Calculated properties

DFT (r2SCAN) gives La6PdGa2 (P-62m, hexagonal) an interband ε2 (0.5 eV) of 123, an interband ε2 (0.75 eV) of 65, an interband ε2 (1 eV) of 46, an interband ε2 (1.25 eV) of 37, an interband ε2 (1.5 eV) of 30 and an interband ε2 (2 eV) of 19.
DFT (r2SCAN) predicts that Sc2Hf2Sn2N (I4/mmm, tetragonal) has a states at the Fermi level per eV per atom of its element (Sc 3d) of 1.17, a states at the Fermi level per eV per atom of its element (Hf 5d) of 0.79, a states at the Fermi level per eV per atom of its element (Sn 5s) of 0.003, a states at the Fermi level per eV per atom of its element (Sn 5p) of 0.18 and a states at the Fermi level per eV per atom of its element (N 2p) of 0.069.